According to r2SCAN, Ba2WO5 [C2/m, No. 12] (spin polarization neglected) has a V/N of 15.3 Å^3/atom.